DFT results

Within MACE-MPA-0 (machine-learned potential), Zr8AlIn (space group P4/m) is found to have a bulk modulus of 95 GPa.
tetragonal ReAg₈ (space group No. 139) was studied in r2SCAN, where its volume equals 17.2 Å³/atom.
Within TM, tetragonal Y₂PtAu (space group No. 123) (using the Ca₂PtAu cell parameters) (remark: doubtful) is found to have a density of states within about 0.2 eV of the Fermi level of 0.726 states/eV per atom and a mean Fermi velocity of 5.269 10⁵ m/s.
Bi3SbS4Te2 (space group Cm) was studied in r2SCAN+D3(BJ), where its calculated band gap equals 0.93 eV.
Within r2SCAN, Pb2ZnSnTe4 (space group R-3m) is found to have an energy of formation of -0.35 eV/atom.
Within optB88-vdW, tetragonal ZrZnIn₂ (space group No. 123) is found to have an energy of formation of -0.25 eV/atom.
Within r2SCAN, triclinic Na₃InI₂Cl₄ (space group No. 2) is found to have a density of 3.261 g/cm³, a mean distance to the nearest neighbour of 2.695 Å, a lattice constant a of 7.153 Å, a lattice constant b of 7.278 Å, a lattice constant c of 7.339 Å and a mean distance from Cl to its 4 nearest neighbours of 2.800 Å.
trigonal ScAgSe₂ (space group No. 164) (under 1 GPa) was studied in PBEsol, where its volume equals 20.5 Å³/atom.